| Formula | Space group | System | Theory | Result |
|---|---|---|---|---|
| tetragonal BaNiS2 | P4/nmm, tetragonal | under uniaxial strain of -2% in the [110] direction | vdW-DF2 | strain energy 3.958 meV/atom; axial stress under uniaxial loading (tensile positive) -2.608 GPa |
| defect chalcopyrite zinc indium telluride | - | biaxially strained by +0.8% in the (001) plane | PBE+D3 | strain energy 0.555 meV/atom; average in-plane stress (tensile positive) 0.322 GPa |
| rhombohedral Pb8S6SeTe | R-3m, rhombohedral | under uniaxial strain of -0.5% in the [0001] direction | GGA-PBE | strain energy 0.118 meV/atom; axial stress under uniaxial loading (tensile positive) -0.246 GPa |
| rhombohedral BTO | - | biaxially strained by -3% in the (0001) plane | GGA-PBE | strain energy 23.33 meV/atom; average in-plane stress (tensile positive) -9.819 GPa |
| Al5InSb6 | P31m | +2% biaxial strain in the (0001) plane | LDA | strain energy 8.440 meV/atom; average in-plane stress (tensile positive) 2.238 GPa |
| antimony sulfide | - | 2D sheet, uniaxial strain ε_yy = +2%, y in-plane and ⊥ shortest lattice vector | MACE-MPA-0 (machine-learned potential) | strain energy 0.599 meV/atom; uniaxial stress as force per unit width (positive for tension) 0.224 N/m |
| orthorhombic HfWO5 | Pmn21, orthorhombic | biaxially strained by -1% in the (010) plane | PET-OMat-S (machine-learned potential) | strain energy 3.675 meV/atom; average in-plane stress (tensile positive) -3.977 GPa |
| rhombohedral In3Al4P3As4 | R3m, rhombohedral | under uniaxial strain of -0.8% in the [0001] direction | r²SCAN | strain energy 0.617 meV/atom; axial stress under uniaxial loading (tensile positive) -1.026 GPa |
| Cu2Ti3TeP6O24 | R3 | +1.5% biaxial strain in the (0001) plane | GGA-PBEsol | strain energy 3.466 meV/atom; average in-plane stress (tensile positive) 2.929 GPa |
| rhombohedral ordered Ge1.5Si1.5N4 | R3, rhombohedral | biaxially strained by -1.5% in the (0001) plane | GGA-PBEsol | strain energy 8.046 meV/atom; average in-plane stress (tensile positive) -8.073 GPa |
| MgZnO2 | R-3m | +3% uniaxial strain along [11-20] | GGA-PBEsol | strain energy 5.950 meV/atom; axial stress under uniaxial loading (tensile positive) 6.687 GPa |
| hexagonal ZrMoS4 | P-6m2, hexagonal | under uniaxial strain of +1.5% in the [11-20] direction | GFN1-xTB (tight binding) | strain energy 1.347 meV/atom; axial stress under uniaxial loading (tensile positive) 1.458 GPa |